Calculated properties

Within r2SCAN+rVV10, an In atom (in C2H6In; bonded to 2 C, and to 2 O of the surface) of reacted InMe3 (split into C2H6In (on O) and CH3 (on Al)) on bare a-Al2O3 (adsorbed at a surface density of 0.90 × 10¹⁴ per cm²) (remark: one small patch, and a learned potential made the glass; other products may be lower) is found to have an internuclear distance of the indium-carbon bond of 2.14 Å, a shortest In–O bond length to the surface of 2.22 Å, a maximum bond length r_max(In–O_surf) of 2.26 Å and a height relative to the topmost heavy atom of the surface before adsorption of 1.7 Å.
Within r2SCAN+rVV10, an In atom (in C2H6In; bonded to 2 C, and to 2 O of the surface) of the adsorbed product of the step InMe3 → InMe2* + Me* on clean wurtzite ZnO(10-10) (adsorbed at a surface density of 0.75 × 10¹⁴ per cm²) (remark: the product may have lower forms) is found to have an internuclear distance of the indium-carbon bond of 2.16 Å, a shortest In–O bond length to the surface of 2.21 Å, a maximum bond length r_max(In–O_surf) of 2.27 Å and a height relative to the topmost heavy atom of the surface before adsorption of 1.7 Å.